When As2Mg6Mn (P-62m, #189) (P-62m configuration, 42% heteroatomic pairs) is calculated with mBEEF (remark: not the ground state), the density of states within about 0.4 eV of the Fermi level is 0.360 states/eV per atom, the spin polarisation near the Fermi level is -13.71 % and the largest spin moment on one atom is 3.920 μB.
We ran MACE-MPA-0 (machine-learned potential) on Au2SnSb2 (R-3m) (+3% biaxial strain in the (0001) plane) and found that its volume is 25.2 Å³/atom.
When orthorhombic Ca2Sn is calculated with PET-OMat-S (machine-learned potential), the energy of formation is -0.65 eV/atom.
When AlHfInMgO6 (R3, #146) is calculated with DFT (r2SCAN), the shear modulus (Hill average) is 88.93 GPa, the Young's modulus (Hill average) is 230.8 GPa, the elastic constant C11 is 347.4 GPa, the elastic constant C12 is 154.1 GPa and the elastic constant C13 is 111.8 GPa.
We ran HLE17 on SiGe3N4O2 (P1) and found that its calculated smallest direct gap is 3.756 eV.
When BiBr6CaCs (P-31c, #163) is calculated with WC (remark: doubtful: it includes the strain energy of another functional's geometry), the energy of formation is -1.68 eV/atom.
We ran DFT (r2SCAN) on Na2CuBr4 (Cmmm) and found that its volume is 27.6 Å³/atom.
When Sn2MgO3 (Pmn21) (+2% biaxial strain in the (001) plane, other dimensions held) is calculated with DFT (PBEsol), the hole mass (harmonic mean over directions) is 0.577 m_e, the median energy of the optical transitions is 3.661 eV, the energy relative to the unstrained cell is 2.848 meV/atom and the mean in-plane stress, positive in tension is 1.377 GPa.
When BC4CuN4 (P-43m, #215) is calculated with DFT (PBEsol), the Poisson's ratio (Hill average) is 0.451, the longitudinal speed of sound in a polycrystal is 6.543 km/s, the transverse speed of sound in a polycrystal is 1.958 km/s and the elastic Debye temperature is 266.0 K.
When Na2AgCuTe2 (P-6m2) is calculated with SevenNet-0 (machine-learned potential), the elastic constant C44 is 5.38 GPa, the Poisson's ratio (Hill average) is 0.362, the longitudinal speed of sound in a polycrystal is 3.073 km/s, the transverse speed of sound in a polycrystal is 1.430 km/s and the elastic Debye temperature is 160.9 K.
We ran hybrid DFT (HSE06) on AsF3 (Fm-3m) and found that its calculated smallest direct gap is 4.171 eV.
When Al4AuNiSr2 (Amm2, #38) (-2% isotropic strain within the (001) plane) is calculated with DFT (r2SCAN), the volume is 21.5 Å³/atom.
When Mg4O7Zn3 (R-3m, #166) (R-3m configuration, 29% heteroatomic pairs) is calculated with MACE-MPA-0+D3(BJ) (machine-learned potential), the energy relative to the R-3m order with 14% unlike pairs is 0.484 meV/atom.
We ran MACE-MPA-0 (machine-learned potential) on Al4MnNi5 (P4/mmm, #123) and found that its lowest optical phonon at the zone centre (negative if imaginary) is 88.54 cm⁻¹.
We ran hybrid DFT (HSE06) on AsO4Y (I4_1/amd, #141) and found that its calculated band gap is 0.00 eV.
When PtS2Se2Ti (P-3m1, #164) (-0.75% isotropic strain within the (11-20) plane) is calculated with optB88-vdW, the energy relative to the unstrained cell is 0.656 meV/atom and the mean in-plane stress, positive in tension is -0.665 GPa.
We ran DFT (r2SCAN) on Pt5LiAg2 (I4/mmm) (+3% biaxial strain in the (001) plane) and found that its calculated band gap is 0.00 eV.
When CrV7 (I4/mmm, #139) is calculated with r²SCAN-L, the density of states within about 0.2 eV of the Fermi level is 1.642 states/eV per atom.
When Ca2CrO3Cl (P4/nmm) is calculated with DFT-LDA, the lowest optical phonon at the zone centre (negative if imaginary) is 27.74 cm⁻¹.
When AuCoSn (I4/mmm, #139) is calculated with vdW-DF3-opt1, the calculated band gap is 0.00 eV.
When TiCoPtAl (F-43m) (+2.4% uniaxial strain along [001]) is calculated with DFT (PBEsol), the density of states within about 0.2 eV of the Fermi level is 0.757 states/eV per atom, the mean Fermi velocity is 2.463 10⁵ m/s, the spin polarisation near the Fermi level is -0.12 %, the largest spin moment on one atom is 1.118 μB, the magnetocrystalline anisotropy (positive for an easy axis) is -0.053 meV/atom and the magnetocrystalline anisotropy per volume (positive for an easy axis) is -0.625 MJ/m³.
We ran DFT (r2SCAN) on PbCd2STe2 (Imm2) (+1.5% biaxial strain in the (001) plane) and found that its energy relative to the unstrained cell is 1.233 meV/atom and its mean in-plane stress, positive in tension is 0.391 GPa.
When TiMnCrO6 (P312) is calculated with DFT (r2SCAN) (remark: not the ground state), the net moment is 0.56 μB/atom.
We ran hybrid DFT (HSE06) on MgMn2Zn3S2Se4 (Cm) (on the lattice of MgZn3Cd2S2Se4) and found that its calculated band gap is 2.06 eV.
When matlockite-type BaFBr (P4/nmm) is calculated with DFT (PBEsol), the density is 5.355 g/cm³, the mean distance to the nearest neighbour is 2.882 Å, the lattice constant a is 4.455 Å, the lattice constant c is 7.382 Å and the mean distance from the Br site to its 9 nearest neighbours is 3.390 Å. In the lab, BaFBr (P4/nmm) shows a density of 4.96 g/cm³ (tetragonal) and a = 4.503, c = 7.435 Å (PbFCl type).
When Br6CsSbSn (P312, #149) is calculated with PET-OMat-S (machine-learned potential), the energy of formation is -1.12 eV/atom.
When CaCoNiSi2 (I-4, #82) is calculated with SevenNet-0 (machine-learned potential), the bulk modulus is 109 GPa.
We ran DFT (r2SCAN) on Mg4SSeTe2 (Aem2, #39) (remark: without LO-TO splitting) and found that its top optical phonon is 327 cm-1.
We ran EAM (force field) on CuNi2 (P-3m1, #164) (-1.5% isotropic strain within the (0001) plane) and found that its energy relative to the unstrained cell is 6.017 meV/atom and its mean in-plane stress, positive in tension is -5.963 GPa.
We ran hybrid DFT (HSE06) on CoF2H4O2 (C2/m, #12) and found that its net moment is 0.33 μB/atom.
When Rh2RuAl4 (R3m) (+2% biaxial strain in the (0001) plane) is calculated with r²SCAN+rVV10, the energy relative to the unstrained cell is 11.34 meV/atom and the mean in-plane stress, positive in tension is 6.001 GPa.
When MgPtPd2 (P4/mmm) is calculated with DFT-LDA, the calculated band gap is 0.00 eV.